Relaxed structures from a DFT study of these cases:
- an O vacancy with added N near the interface of amorphous La2O3 on amorphous HfO2
- an O vacancy near the interface of amorphous La2O3 on amorphous HfO2

They can include metastable forms and reference structures, such as a clean host or a free molecule. Learned potentials proposed many of the starting structures, and made any amorphous part.

A periodic cell (Hf40La36NO133, charge +3), relaxed in r2SCAN:
210
Lattice="11 0 0 0 11 0 0 0 24.8596" pbc="T T T"
O 4.453 6.184 0.248
Hf 9.676 7.113 0.25
O 8.294 2.181 0.311
La 1.203 4.692 0.278
O 0.642 7.3 0.684
La 7.668 10.58 0.93
O 0.78 10.837 0.865
La 4.437 2.038 1.016
La 7.676 4.34 1.331
O 0.27 3.047 1.513
O 9.038 8.527 1.474
O 6.011 8.574 1.549
O 9.529 5.704 1.742
O 2.922 8.528 1.972
O 5.967 0.647 2.27
O 3.638 3.748 2.395
La 3.996 6.033 2.742
O 6.355 5.703 2.901
La 0.704 0.72 2.961
La 0.656 7.871 3.041
La 4.567 9.771 3.123
O 9.347 0.197 3.245
La 7.749 7.63 3.296
O 8.094 3.451 3.458
O 3.162 0.673 3.651
La 10.558 4.232 3.706
O 1.53 5.875 3.778
La 7.479 1.251 4.043
O 0.933 9.778 4.326
O 0.803 2.479 4.537
O 9.799 7.619 4.512
O 6.888 9.523 4.49
La 3.265 2.889 4.588
O 4.068 8.181 4.823
La 6.526 4.567 5.018
O 4.221 5.047 4.955
La 9.699 9.912 5.439
O 5.712 2.4 5.547
O 7.262 6.651 5.641
O 9.86 4.168 5.948
La 2.621 10.637 5.981
O 8.701 0.996 6.182
La 2.672 6.614 6.22
La 5.838 8.397 6.348
La 9.499 6.371 6.647
O 2.486 2.136 6.839
O 0.47 10.722 6.823
La 10.899 2.121 6.861
O 5.017 10.537 7.021
O 0.675 6.72 7.418
O 2.814 8.789 7.441
La 6.712 1.087 7.469
O 9.027 8.722 7.473
O 3.878 5.6 7.918
La 3.982 3.284 8.24
La 0.584 8.896 8.4
O 6.415 2.985 8.78
O 5.725 8.018 8.849
O 8.976 6.16 8.964
O 10.838 1.471 9.136
La 4.19 9.911 9.229
O 4.096 1.25 9.504
La 7.978 8.252 9.512
O 7.108 0.079 9.596
O 1.95 10.27 9.899
La 7.851 4.465 10
La 4.136 6.542 9.994
O 2.514 3.866 10.107
O 1.936 7.263 10.121
La 0.528 5.414 10.173
La 1.785 1.489 10.447
O 10.109 9.166 10.37
La 9.337 0.369 10.497
O 9.917 3.788 10.672
La 5.803 1.687 11.101
O 5.603 4.144 11.314
O 7.459 6.424 11.413
O 4.005 8.693 11.523
La 1.323 8.915 11.736
O 10.979 0.961 12.231
O 10.833 6.949 12.24
O 3.688 1.556 12.28
O 8.02 1.67 12.328
O 8.011 9.915 12.268
O 4.35 6.014 12.43
O 1.132 4.696 12.455
La 3.288 3.86 12.747
O 7.854 3.935 12.695
Hf 6.333 5.451 12.821
La 10.175 3.16 12.888
La 8.776 7.85 12.947
N 7.289 2.697 13.064
Hf 4.2 7.853 13.305
O 2.038 10.613 13.324
O 6.24 7.456 13.604
O 2.201 7.619 13.604
O 5.971 0.664 13.69
Hf 0.816 6.216 13.844
Hf 8.031 0.062 13.863
Hf 3.833 0.394 13.985
O 9.965 9.835 14.208
Hf 0.456 0.433 14.255
O 5.43 4.361 14.408
O 1.174 2.331 14.532
O 4.401 9.493 14.486
O 9.552 1.393 14.567
O 7.852 5.959 14.646
O 10.625 4.615 14.69
O 2.454 5.044 14.831
O 10.286 7.249 14.928
O 4.112 2.107 14.962
Hf 6.192 2.413 14.962
O 7.634 9.191 15.306
O 4.508 7.052 15.432
Hf 6.588 7.266 15.671
O 7.459 0.911 15.771
O 2.683 10.952 15.91
O 8.076 3.479 15.991
Hf 1.139 3.762 15.958
Hf 9.302 5.447 16.012
Hf 4.181 4.937 16.058
Hf 9.684 8.883 16.076
O 0.007 0.104 16.287
Hf 3.947 9.153 16.433
O 5.101 0.143 16.473
Hf 9.326 1.474 16.721
O 5.443 3.059 16.84
O 2.921 3.475 16.834
O 0.384 5.703 16.816
O 8.558 7.248 16.877
O 10.707 2.945 17.14
Hf 6.807 10.369 17.067
Hf 3.739 1.591 17.18
O 5.963 5.624 17.157
O 2.232 8.389 17.156
O 5.785 8.543 17.169
O 8.821 10.441 17.406
O 3.356 6.04 17.571
Hf 1.452 10.357 17.573
O 10.851 8.917 17.716
Hf 7.117 3.743 17.809
O 8.781 4.958 17.978
O 1.864 1.405 18.063
O 7.884 1.876 18.168
Hf 1.425 6.613 18.244
O 3.498 10.318 18.257
Hf 4.842 6.272 18.915
O 10.091 1.077 19.021
O 1.429 4.527 18.956
O 6.266 10.366 18.999
O 4.605 1.712 19.121
Hf 0.582 2.658 19.143
Hf 8.892 6.509 19.205
O 8.481 8.492 19.17
Hf 9.838 10.023 19.297
O 6.85 6.515 19.634
O 10.867 6.948 19.619
O 0.907 10.355 19.555
O 7.044 3.476 19.824
O 4.462 4.577 19.784
Hf 4.475 10.808 19.942
O 2.734 6.661 20.033
O 4.793 7.978 20.015
Hf 6.7 8.635 20.129
Hf 8.436 1.886 20.291
O 9.937 3.315 20.272
Hf 5.273 2.873 20.736
O 1.716 2.627 20.822
Hf 2.448 4.697 20.776
O 8.497 10.77 20.752
O 3.149 9.66 21.118
O 9.072 5.857 21.239
O 10.346 9.112 21.201
O 5.743 9.949 21.398
O 0.661 5.21 21.473
Hf 1.222 9.954 21.451
O 4.134 1.066 21.645
O 6.715 1.69 21.578
Hf 3.633 7.671 21.784
O 7.599 7.961 21.774
Hf 10.842 7.028 21.888
O 3.741 3.52 21.978
Hf 10.125 4.034 22.24
O 6.132 4.251 22.27
O 9.101 2.189 22.374
Hf 7.371 5.951 22.449
O 1.554 8.122 22.384
O 3.016 5.868 22.532
Hf 8.586 9.591 22.513
O 5.411 6.711 22.648
O 1.12 0.433 22.691
Hf 2.501 2.027 22.779
Hf 5.027 10.731 23.113
O 0.656 3.13 23.341
O 9.741 8.11 23.328
Hf 7.277 2.565 23.419
O 8.397 4.393 23.393
Hf 4.518 4.805 23.552
O 10.583 5.729 23.607
O 4.145 8.839 23.618
O 6.74 9.456 23.822
O 9.118 10.722 23.977
O 3.404 0.608 24.131
O 6.097 1.003 24.181
O 3.092 3.419 24.332
O 7.478 6.648 24.412
La 10.504 1.438 24.552
Hf 5.726 7.766 24.604
O 5.858 3.643 24.735
La 2.002 9.182 24.85

A periodic cell (Hf40La36NO133, charge +2, net moment 1 μB), relaxed in r2SCAN:
210
Lattice="11 0 0 0 11 0 0 0 24.8596" pbc="T T T"
La 2.003 9.142 0.007
O 4.445 6.158 0.244
O 8.3 2.136 0.336
La 1.226 4.661 0.321
Hf 9.668 7.068 0.257
O 0.633 7.265 0.693
La 7.662 10.535 0.931
O 0.761 10.79 0.869
La 4.41 1.998 1.057
La 7.668 4.268 1.44
O 9.028 8.507 1.442
O 0.273 3.024 1.512
O 6 8.534 1.538
O 9.493 5.682 1.762
O 2.943 8.493 1.966
O 5.992 0.637 2.231
O 3.575 3.768 2.359
La 4.031 5.996 2.739
O 6.34 5.617 2.924
La 0.742 0.721 2.966
La 0.647 7.89 3.046
La 4.583 9.767 3.114
La 7.731 7.564 3.273
O 9.44 0.158 3.362
O 3.2 0.726 3.51
O 8.162 3.44 3.572
O 1.561 5.899 3.733
La 10.582 4.254 3.758
La 7.475 1.211 4.056
O 1.038 9.78 4.318
O 9.756 7.664 4.447
O 6.926 9.55 4.376
O 0.82 2.481 4.544
La 3.287 2.893 4.582
O 4.12 8.338 4.906
O 4.227 5.032 5.017
La 6.512 4.504 5.238
O 5.68 2.29 5.328
La 9.737 9.913 5.439
O 7.268 6.659 5.573
O 10.037 4.274 6.024
La 2.714 10.661 5.973
La 2.679 6.796 6.125
O 8.655 1.014 6.237
La 6.075 8.543 6.377
La 9.462 6.47 6.646
O 2.518 2.179 6.848
O 0.517 10.796 6.777
La 10.946 2.153 6.861
O 0.571 7.318 6.909
O 5.111 10.661 7.024
O 8.525 8.754 7.349
La 6.725 1.293 7.532
O 2.908 8.937 7.529
O 6.398 3.686 7.923
O 3.484 5.686 7.949
La 3.957 3.435 8.226
La 0.677 9.068 8.423
O 5.713 8.003 8.854
O 9.224 6.236 9.025
O 10.95 1.457 9.133
La 4.357 10.021 9.216
O 4.29 1.422 9.467
La 7.95 8.382 9.562
O 6.967 10.916 9.609
La 7.797 4.487 9.785
La 3.998 6.659 9.933
O 2.095 10.342 9.963
O 1.776 7.351 10.063
O 2.536 3.909 10.234
La 0.386 5.466 10.265
O 10.092 9.354 10.267
La 9.303 0.567 10.444
La 1.841 1.526 10.448
O 9.85 3.776 10.671
La 5.845 1.569 11.239
O 5.684 4.071 11.199
O 7.489 6.387 11.404
O 3.98 8.673 11.521
La 1.294 8.975 11.737
O 10.979 0.973 12.236
O 3.67 1.538 12.314
O 4.348 5.982 12.337
O 10.799 6.996 12.262
O 7.974 9.894 12.287
O 8.044 1.639 12.421
O 1.065 4.719 12.476
La 3.246 3.88 12.666
O 7.844 3.905 12.746
Hf 6.327 5.388 12.717
La 10.151 3.162 12.889
La 8.714 7.821 12.984
N 7.29 2.679 13.118
Hf 4.197 7.811 13.283
O 2.017 10.592 13.367
O 6.226 7.385 13.593
O 2.196 7.599 13.57
O 5.956 0.638 13.711
Hf 8.054 0.032 13.885
Hf 0.793 6.23 13.86
Hf 3.816 0.371 14.015
O 9.926 9.837 14.231
Hf 0.436 0.442 14.266
O 5.419 4.338 14.381
O 1.177 2.321 14.535
O 4.382 9.454 14.477
O 9.555 1.397 14.603
O 10.614 4.607 14.705
O 7.876 5.953 14.684
O 2.441 5.035 14.822
O 4.115 2.07 15.008
Hf 6.186 2.393 14.985
O 10.29 7.249 14.953
O 7.622 9.131 15.33
O 4.489 7.017 15.419
Hf 6.565 7.207 15.671
O 7.453 0.874 15.786
O 2.687 10.928 15.932
O 8.069 3.452 16.018
Hf 1.135 3.75 15.955
Hf 4.172 4.907 16.035
Hf 9.303 5.421 16.043
Hf 9.68 8.86 16.102
O 0.009 0.083 16.3
Hf 3.939 9.12 16.431
O 5.096 0.096 16.488
Hf 9.319 1.456 16.745
O 2.913 3.454 16.832
O 0.384 5.683 16.828
O 5.438 3.042 16.858
O 8.581 7.218 16.926
O 10.713 2.926 17.146
O 5.96 5.599 17.143
Hf 6.801 10.316 17.068
Hf 3.74 1.568 17.188
O 2.222 8.363 17.156
O 5.765 8.493 17.174
O 8.813 10.419 17.419
O 3.357 6.011 17.564
Hf 1.452 10.335 17.588
O 10.849 8.903 17.738
Hf 7.112 3.722 17.834
O 8.783 4.922 18.005
O 1.871 1.382 18.077
O 7.879 1.86 18.191
Hf 1.431 6.583 18.256
O 3.493 10.278 18.271
Hf 4.837 6.245 18.912
O 10.09 1.06 19.018
O 1.434 4.502 18.962
O 6.264 10.326 19.001
O 4.615 1.683 19.13
Hf 0.585 2.637 19.15
Hf 8.895 6.495 19.204
O 8.481 8.48 19.19
Hf 9.837 10.009 19.312
O 6.848 6.492 19.615
O 10.872 6.923 19.624
O 0.905 10.342 19.571
O 7.049 3.458 19.85
O 4.472 4.549 19.787
Hf 4.475 10.778 19.948
O 2.738 6.628 20.033
O 4.789 7.944 20.024
Hf 6.694 8.601 20.137
Hf 8.439 1.868 20.316
O 9.947 3.285 20.292
O 1.723 2.602 20.827
Hf 5.278 2.844 20.753
Hf 2.453 4.669 20.787
O 8.506 10.757 20.768
O 3.149 9.631 21.122
O 9.073 5.834 21.245
O 10.347 9.086 21.209
O 5.743 9.924 21.402
O 0.665 5.181 21.475
Hf 1.224 9.924 21.463
O 6.72 1.668 21.599
O 4.136 1.037 21.651
Hf 3.636 7.638 21.795
O 7.593 7.93 21.779
Hf 10.842 6.996 21.898
O 3.746 3.49 21.985
Hf 10.136 4.007 22.263
O 6.134 4.217 22.293
O 9.105 2.166 22.394
O 1.556 8.089 22.39
O 3.022 5.835 22.535
Hf 7.376 5.918 22.463
Hf 8.587 9.558 22.52
O 5.412 6.677 22.645
O 1.12 0.407 22.694
Hf 2.502 2 22.789
Hf 5.026 10.708 23.12
O 9.735 8.072 23.331
O 0.667 3.099 23.354
O 8.406 4.368 23.404
Hf 7.279 2.543 23.454
Hf 4.525 4.765 23.573
O 10.597 5.699 23.613
O 4.143 8.81 23.613
O 6.737 9.433 23.822
O 9.116 10.697 23.975
O 3.399 0.577 24.138
O 6.09 0.98 24.186
O 3.1 3.382 24.336
O 7.472 6.625 24.41
La 10.508 1.406 24.563
Hf 5.723 7.735 24.598
O 5.864 3.616 24.767

A periodic cell (Hf40La36NO133, charge +5), relaxed in r2SCAN:
210
Lattice="11 0 0 0 11 0 0 0 24.8596" pbc="T T T"
O 4.432 6.206 0.244
O 8.277 2.205 0.306
La 1.202 4.7 0.276
Hf 9.652 7.131 0.264
O 0.62 7.269 0.739
La 7.635 10.613 0.925
O 0.751 10.859 0.852
La 4.412 2.077 1.01
La 7.638 4.348 1.321
O 0.224 3.077 1.527
O 9.022 8.567 1.465
O 5.966 8.584 1.56
O 9.436 5.768 1.804
O 2.863 8.565 1.984
O 5.917 0.676 2.304
O 3.558 3.766 2.416
La 3.988 6.079 2.748
La 0.635 0.729 2.937
O 6.295 5.691 2.877
La 0.635 7.843 3.083
La 4.512 9.795 3.114
O 9.258 0.241 3.237
La 7.725 7.606 3.248
O 7.998 3.428 3.462
O 3.086 0.697 3.715
La 10.466 4.217 3.701
O 1.416 5.84 3.961
La 7.451 1.234 4.054
O 0.819 9.807 4.326
O 9.766 7.62 4.544
O 6.833 9.515 4.489
O 0.722 2.463 4.558
La 3.111 2.949 4.58
O 3.985 8.068 4.721
La 6.454 4.55 5.021
O 4.16 5.076 4.955
La 9.627 9.879 5.448
O 7.217 6.629 5.521
O 9.736 4.102 5.933
O 5.502 2.544 5.982
La 2.466 10.656 5.952
O 8.59 0.951 6.21
La 2.54 6.496 6.228
La 5.719 8.311 6.215
La 9.402 6.294 6.627
O 2.353 2.119 6.91
La 10.804 2.113 6.88
O 4.893 10.444 6.943
O 0.34 10.687 6.88
O 2.596 8.7 7.304
La 6.633 0.945 7.483
O 9.107 8.634 7.522
O 0.547 6.48 7.71
O 3.744 5.443 7.921
La 4.084 3.127 8.109
La 0.454 8.786 8.405
O 8.169 6.016 8.598
O 5.56 7.952 8.719
O 6.384 2.698 9.141
La 3.958 9.713 9.062
O 10.774 1.581 9.198
O 4.058 1.032 9.437
La 7.789 8.182 9.402
O 7.147 10.761 9.501
La 4.249 6.425 9.928
O 1.771 10.25 9.863
La 7.943 4.33 10.017
La 0.88 5.358 10.11
O 2.156 7.33 10.072
O 2.857 3.859 10.27
La 1.847 1.472 10.384
La 9.407 0.24 10.473
O 9.988 8.977 10.504
O 10.082 4.053 10.633
La 5.792 1.097 11.029
O 7.513 6.347 11.404
O 4.122 8.748 11.521
La 1.454 8.885 11.751
O 6.193 3.417 12.027
O 0.006 0.941 12.185
O 7.963 1.928 12.209
O 0.012 6.944 12.216
O 7.978 10.079 12.235
O 3.658 1.449 12.254
O 4.665 5.918 12.329
O 1.292 4.674 12.476
La 8.986 7.97 12.74
La 10.37 3.183 12.799
La 3.423 3.781 12.821
N 7.266 2.95 12.887
O 8.094 4.049 12.91
Hf 6.586 5.585 13.041
Hf 4.341 7.831 13.256
O 2.033 10.563 13.371
O 2.37 7.535 13.543
O 6.398 7.569 13.606
O 6.009 0.76 13.665
Hf 8.05 0.035 13.942
Hf 0.916 6.203 13.855
Hf 3.825 0.389 14.012
O 9.966 9.849 14.147
Hf 0.452 0.44 14.227
O 4.436 9.486 14.444
O 9.534 1.418 14.503
O 1.212 2.326 14.508
O 5.514 4.397 14.466
O 10.676 4.616 14.657
O 7.89 6 14.676
O 2.525 5.04 14.844
O 4.123 2.17 14.905
O 10.347 7.287 14.869
Hf 6.173 2.443 14.994
O 7.664 9.317 15.303
O 4.628 7.051 15.392
Hf 6.679 7.378 15.705
O 7.475 0.989 15.775
O 2.715 10.977 15.899
O 8.119 3.516 15.999
Hf 1.191 3.76 15.953
Hf 9.375 5.459 16.009
Hf 4.24 4.976 16.09
Hf 9.724 8.902 16.051
O 0.014 0.108 16.243
O 5.122 0.21 16.41
Hf 3.974 9.194 16.416
Hf 9.342 1.522 16.725
O 5.471 3.074 16.848
O 0.434 5.725 16.772
O 8.591 7.3 16.824
O 2.963 3.498 16.851
O 10.722 2.99 17.116
O 2.264 8.428 17.125
Hf 6.823 10.476 17.117
Hf 3.75 1.612 17.212
O 6.004 5.655 17.205
O 5.825 8.633 17.155
O 8.845 10.469 17.39
O 3.394 6.099 17.561
Hf 1.464 10.38 17.559
O 10.873 8.934 17.693
Hf 7.148 3.797 17.815
O 1.856 1.433 18.034
O 8.818 5.016 17.973
O 7.877 1.887 18.156
Hf 1.446 6.632 18.245
O 3.524 10.37 18.229
O 1.433 4.565 18.942
Hf 4.857 6.293 18.944
O 10.098 1.108 18.983
O 6.274 10.416 19.026
O 4.601 1.733 19.124
Hf 0.582 2.691 19.141
Hf 8.909 6.534 19.246
O 8.483 8.511 19.158
Hf 9.844 10.045 19.283
O 0.91 10.376 19.537
O 10.883 6.974 19.608
O 6.859 6.537 19.68
O 7.053 3.5 19.816
O 4.457 4.592 19.784
O 2.749 6.684 20.023
O 4.802 8.023 20.006
Hf 4.471 10.826 19.96
Hf 6.711 8.665 20.147
Hf 8.436 1.905 20.294
O 9.937 3.338 20.263
Hf 5.273 2.899 20.741
O 8.514 10.791 20.743
O 1.716 2.653 20.807
Hf 2.448 4.723 20.777
O 3.142 9.68 21.105
O 10.347 9.126 21.194
O 9.083 5.885 21.251
Hf 1.216 9.977 21.441
O 5.738 9.97 21.412
O 0.659 5.236 21.474
O 4.13 1.086 21.646
O 6.715 1.71 21.57
Hf 3.635 7.701 21.786
O 7.618 7.99 21.787
Hf 10.852 7.053 21.911
O 3.734 3.539 21.977
Hf 10.121 4.06 22.237
O 6.123 4.274 22.263
O 9.097 2.214 22.364
Hf 7.362 5.973 22.444
O 1.559 8.148 22.385
O 3.013 5.895 22.521
Hf 8.605 9.615 22.517
O 5.407 6.741 22.643
O 1.108 0.457 22.675
Hf 2.494 2.046 22.776
Hf 5.014 10.749 23.127
O 0.651 3.154 23.334
Hf 7.267 2.584 23.413
O 8.387 4.414 23.386
O 9.779 8.164 23.36
Hf 4.506 4.832 23.547
O 10.572 5.755 23.616
O 4.121 8.861 23.625
O 6.721 9.476 23.831
O 9.083 10.766 23.979
O 3.388 0.64 24.134
O 6.081 1.029 24.189
O 3.081 3.445 24.33
O 7.471 6.673 24.409
La 10.485 1.465 24.533
Hf 5.711 7.789 24.602
O 5.839 3.663 24.727
La 1.955 9.18 24.852

A periodic cell (Hf40La36NO133, charge +4, net moment 1 μB), relaxed in r2SCAN:
210
Lattice="11 0 0 0 11 0 0 0 24.8596" pbc="T T T"
La 1.977 9.163 -0.002
O 4.443 6.191 0.246
O 8.286 2.19 0.31
La 1.204 4.681 0.287
Hf 9.659 7.111 0.263
O 0.627 7.268 0.72
La 7.652 10.6 0.938
O 0.76 10.831 0.86
La 4.413 2.055 1.009
La 7.642 4.341 1.332
O 0.241 3.045 1.521
O 9.029 8.537 1.475
O 5.98 8.582 1.556
O 9.475 5.723 1.779
O 2.886 8.521 1.984
O 5.925 0.663 2.286
O 3.556 3.77 2.388
La 3.973 6.066 2.752
La 0.637 0.722 2.944
O 6.302 5.698 2.892
La 0.625 7.856 3.066
La 4.525 9.78 3.121
O 9.257 0.214 3.23
La 7.711 7.628 3.28
O 8.017 3.437 3.467
O 3.1 0.679 3.668
La 10.492 4.22 3.708
O 1.438 5.864 3.91
La 7.423 1.246 4.061
O 0.852 9.796 4.328
O 0.735 2.461 4.546
O 9.762 7.637 4.534
O 6.796 9.515 4.491
La 3.165 2.912 4.562
O 3.988 8.099 4.764
La 6.468 4.564 5.024
O 4.162 5.052 4.961
La 9.651 9.907 5.448
O 7.217 6.66 5.558
O 5.587 2.454 5.728
O 9.78 4.141 5.938
La 2.523 10.646 5.964
O 8.633 0.976 6.193
La 2.567 6.543 6.234
La 5.719 8.332 6.285
La 9.425 6.344 6.624
O 2.397 2.133 6.858
La 10.828 2.123 6.874
O 0.394 10.715 6.855
O 4.935 10.476 6.99
O 2.679 8.736 7.356
La 6.657 1.003 7.473
O 9.105 8.699 7.514
O 0.579 6.546 7.651
O 3.841 5.549 7.902
La 4.024 3.224 8.119
La 0.506 8.842 8.406
O 8.317 6.112 8.662
O 5.613 8.017 8.807
O 6.378 2.855 8.896
O 10.778 1.534 9.178
La 4.058 9.826 9.167
O 4.074 1.173 9.45
La 7.856 8.229 9.448
O 7.13 -0.001 9.592
O 1.844 10.271 9.872
La 7.854 4.4 10.003
La 4.223 6.476 9.974
O 2.643 3.855 10.109
La 0.758 5.395 10.108
O 2.089 7.308 10.107
La 1.808 1.501 10.392
O 10.046 9.027 10.442
La 9.375 0.264 10.504
O 10.008 3.993 10.656
La 5.769 1.561 11.021
O 7.527 6.384 11.423
O 5.752 3.994 11.505
O 4.052 8.752 11.531
La 1.395 8.905 11.75
O 0.015 0.945 12.208
O 3.682 1.524 12.25
O 10.956 6.945 12.232
O 8.067 1.798 12.346
O 8.03 9.976 12.273
O 4.472 6.025 12.412
O 1.266 4.698 12.457
La 10.38 3.185 12.802
La 3.416 3.839 12.778
O 8.01 3.95 12.816
La 8.896 7.876 12.838
Hf 6.427 5.487 12.894
N 7.532 2.765 13.151
Hf 4.275 7.876 13.287
O 2.058 10.599 13.348
O 6.316 7.515 13.591
O 2.285 7.616 13.609
O 6.005 0.757 13.668
Hf 8.067 0.01 13.929
Hf 0.895 6.217 13.854
Hf 3.846 0.404 13.983
O 9.997 9.831 14.192
Hf 0.474 0.435 14.257
O 5.484 4.351 14.431
O 9.568 1.391 14.543
O 1.205 2.332 14.521
O 4.458 9.519 14.48
O 7.863 5.958 14.621
O 10.659 4.611 14.659
O 2.506 5.046 14.841
O 4.118 2.139 14.941
O 10.319 7.25 14.892
Hf 6.184 2.41 15.019
O 7.663 9.268 15.283
O 4.571 7.057 15.415
Hf 6.639 7.32 15.656
O 7.489 0.943 15.78
O 2.715 10.964 15.909
O 8.093 3.499 15.995
Hf 1.171 3.768 15.957
Hf 9.329 5.449 15.981
Hf 4.216 4.958 16.076
Hf 9.712 8.873 16.063
O 0.033 0.114 16.281
Hf 3.974 9.179 16.425
O 5.137 0.204 16.456
Hf 9.355 1.488 16.725
O 2.946 3.485 16.846
O 0.416 5.712 16.785
O 8.56 7.27 16.811
O 5.462 3.062 16.861
O 10.728 2.962 17.13
O 2.264 8.404 17.141
O 5.824 8.593 17.145
Hf 6.828 10.42 17.1
Hf 3.745 1.6 17.203
O 5.988 5.636 17.177
O 8.849 10.444 17.398
O 3.378 6.061 17.567
Hf 1.471 10.359 17.571
O 10.874 8.907 17.698
Hf 7.144 3.774 17.82
O 8.81 4.994 17.963
O 1.869 1.409 18.065
O 7.898 1.884 18.163
Hf 1.437 6.622 18.24
O 3.527 10.339 18.243
O 1.433 4.544 18.949
Hf 4.856 6.278 18.927
O 10.105 1.081 19.013
O 6.282 10.386 19.018
O 4.609 1.717 19.13
Hf 0.587 2.67 19.143
Hf 8.909 6.505 19.239
O 8.491 8.485 19.156
Hf 9.849 10.02 19.292
O 0.915 10.343 19.546
O 10.881 6.954 19.616
O 6.86 6.516 19.658
O 7.059 3.485 19.825
O 4.467 4.581 19.784
O 2.748 6.671 20.026
O 4.807 7.998 20.006
Hf 4.483 10.812 19.956
Hf 6.716 8.643 20.139
Hf 8.443 1.886 20.294
O 9.94 3.322 20.268
Hf 5.279 2.882 20.74
O 8.509 10.765 20.747
O 1.719 2.638 20.817
Hf 2.453 4.708 20.775
O 3.151 9.665 21.112
O 9.083 5.862 21.25
O 10.351 9.11 21.203
O 5.746 9.95 21.409
Hf 1.224 9.957 21.45
O 0.666 5.218 21.477
O 4.138 1.069 21.649
O 6.721 1.693 21.574
Hf 3.642 7.682 21.782
O 7.617 7.965 21.78
Hf 10.853 7.034 21.909
O 3.742 3.525 21.975
Hf 10.127 4.04 22.241
O 6.13 4.258 22.27
O 9.104 2.194 22.371
O 1.563 8.129 22.39
O 3.02 5.879 22.522
Hf 7.369 5.955 22.451
Hf 8.597 9.595 22.521
O 5.414 6.724 22.646
O 1.115 0.442 22.679
Hf 2.5 2.033 22.774
Hf 5.023 10.734 23.123
O 0.655 3.135 23.341
Hf 7.275 2.568 23.419
O 8.395 4.396 23.391
O 9.764 8.131 23.352
Hf 4.513 4.816 23.55
O 10.58 5.735 23.614
O 4.134 8.845 23.625
O 6.734 9.459 23.829
O 9.098 10.739 23.983
O 3.396 0.62 24.133
O 6.089 1.011 24.188
O 3.086 3.428 24.325
O 7.474 6.652 24.415
La 10.496 1.442 24.538
Hf 5.719 7.774 24.606
O 5.846 3.646 24.732
